Cu2Al3 (#164), pair made of nitrogen at an interstitial site and an aluminum vacancy, Al vacancy at Wyckoff 1a / DFT-PBEsol (remark: not checked against measurements; a lower pair with a displaced host atom isn't counted; only metastable, as the same atoms are lower as a pair) / formation energy relative to the most stable N site in the extreme Cu-rich limit, where a native defect has zero formation energy 1.31 eV / formation energy relative to the most stable N site in the extreme Al-rich limit, where a native defect has zero formation energy 1.88 eV / formation energy relative to the most stable N site, at the midpoint of the chemical potential range 1.55 eV
Al2Sc (#227), pair made of nitrogen at an interstitial site and an aluminum vacancy / DFT-r2SCAN (remark: not checked against measurements) / formation energy relative to the most stable N site in the extreme Al-rich limit, where a native defect has zero formation energy 1.72 eV / formation energy relative to the most stable N site in the extreme Sc-rich limit, where a native defect has zero formation energy 0.66 eV / formation energy relative to the most stable N site, at the midpoint of the chemical potential range 1.19 eV